an O vacancy with 2 N in place of 2 O beside it near the interface of monoclinic HfO2(001) on amorphous SiO2, 0.2 Å into the monoclinic HfO2 from interface 1
functional: HISS
remark: one site in one model; shallow levels aren't counted; involves a charge at which two N have bonded as N2 or its anion; the defect moves or rebonds away from this site; includes a wider rearrangement of the stack; its depth differs with its charge
stable charge q for E_F at the VBM of monoclinic HfO2: 6 e
stable charge state at E_F = E_CBM of monoclinic HfO2: -2 e